With B3LYP-D4/C-PCM with 12 explicit outer waters, we obtain for aqueous [TeOF6]²⁻ (pentagonal bipyramidal, singlet) a mean bond length from Te to F of 1.998 Å, a mean bond length from Te to oxo of 1.843 Å, a number of hydrogen bonds donated to the outer waters of 0.00 and a number of hydrogen bonds accepted from the outer waters of 7.
With B3LYP-D4/C-PCM with 12 explicit outer waters, we obtain for [TeO2F3(OH)]2- in aqueous media (oct., spin mult. 1) a mean bond length from Te to F of 1.986 Å, a mean bond length from Te to oxo of 1.868 Å, a mean bond length from Te to hydroxide of 1.976 Å, a number of hydrogen bonds donated to the outer waters of 1 and a number of hydrogen bonds accepted from the outer waters of 7.
With B3LYP-D4/C-PCM with 12 explicit outer waters, we obtain for [TeOF3(OH)2]− in water (oct., spin mult. 1) a mean bond length from Te to F of 1.963 Å, a mean bond length from Te to oxo of 1.850 Å, a mean bond length from Te to hydroxide of 1.947 Å, a number of hydrogen bonds donated to the outer waters of 2 and a number of hydrogen bonds accepted from the outer waters of 5.
Calculations on [TeOF(OH)4]− in water (oct., spin mult. 1) with B3LYP-D4/C-PCM with 12 explicit outer waters yield a mean bond length from Te to F of 1.990 Å, a mean bond length from Te to oxo of 1.885 Å, a mean bond length from Te to hydroxide of 1.974 Å, a number of hydrogen bonds donated to the outer waters of 4 and a number of hydrogen bonds accepted from the outer waters of 7.